Relaxed structures from a DFT study of a free-standing 0.62 nm diameter [100] nanowire of TaC (Fm-3m); 12 atoms per repeat

They can include metastable forms, forms that only their symmetry keeps from distorting, and reference structures, such as a clean host or a free molecule. Many lattices were held, and may come from another functional.

A wire (6 C and 6 Ta atoms), relaxed in PBEsol:
12
Lattice="4.4671 0 0 0 16 0 0 -8 13.8564" pbc="T F F"
C 0 4.846 4.691
Ta 2.234 4.767 4.85
C 2.234 3.001 5.928
Ta 0.001 3.216 6.143
C 2.233 6.408 6.124
Ta 0 6.169 6.197
Ta 2.234 4.643 7.571
Ta 2.235 1.921 7.693
C 0.001 4.81 7.738
C 0.002 1.761 7.773
Ta 0.002 3.267 9.096
C 2.236 3.193 9.335

A wire (6 C and 6 Ta atoms), relaxed in PBEsol:
12
Lattice="4.4671 0 0 0 16 0 0 -8 13.8564" pbc="T F F"
C 0 4.846 4.604
Ta 2.234 4.749 4.796
C 2.234 3.09 6.019
C 2.234 6.325 6.083
Ta 0 3.291 6.219
Ta 0 6.132 6.18
Ta 2.234 4.709 7.638
Ta 2.234 1.868 7.676
C 0 1.675 7.774
C 0 4.91 7.838
Ta 0 3.251 9.06
C 2.234 3.154 9.253

A wire (6 C and 6 Ta atoms), relaxed in r2SCAN:
12
Lattice="4.4671 0 0 0 16 0 0 -8 13.8564" pbc="T F F"
C 0.001 4.855 4.658
Ta 2.234 4.771 4.84
C 2.235 3.006 5.933
Ta 0.001 3.217 6.144
C 2.234 6.418 6.113
Ta 0.001 6.172 6.188
Ta 2.235 4.658 7.587
Ta 2.235 1.911 7.697
C 0.001 1.729 7.781
C 0.001 4.824 7.753
Ta 0.001 3.258 9.099
C 2.235 3.183 9.345
